DFT results

According to r²SCAN+SOC, the (110) surface of AuAgIn (space group I4mm) (10.1 Å film) has a workfunction of 4.48 eV. At the SOGGA level, the (1 1 0) surface of Ag1 Al1 (space group P4/mmm, No. 123) (10.1 Å thick film) shows a workfunction of 4.38 eV. At the MS1 level, the (1 0 0) surface of Pb1 Te2 (space group I4/mcm, No. 140) (3.4 Å thick film) shows a workfunction of 4.83 eV. According to PBEsol, the (1 1 0) surface of Co2 Mg1 Zr3 (space group P4/mmm, No. 123) (4.3 Å thick film) has a workfunction of 3.57 eV. According to LDA, the (1 0 0) surface of Ga2 O1 Sc4 (space group I4/mmm, No. 139) (4.2 Å thick film) (remark: doubtful) has a workfunction of 3.15 eV. According to HSE06, the (0 1 0) surface of Nb1 Pd2 (space group Immm, No. 71) (11.7 Å thick film) has a workfunction of 4.22 eV. At the HSE12s level, the (1 1 0) surface of Ga1 Ni2 Sc1 (space group Fm-3m, No. 225) (10.5 Å thick film) shows a workfunction of 3.83 eV. According to r²SCAN+SOC, the (100) surface of V2WSi2 (space group P4/mbm) (16.1 Å film) has a workfunction of 4.68 eV.